First-principles data

ZrTaCSn [P3m1] (P3m1 order with 17% unlike pairs) was studied in BLYP (remark: doubtful: it includes the strain energy of another functional's geometry), where its energy relative to the P-3m1 order equals 9.020 meV/atom.
Within DFT-PBEsol, LiScTe2 [Imm2] is found to have an energy relative to the P-3m1 order of 39.18 meV/atom.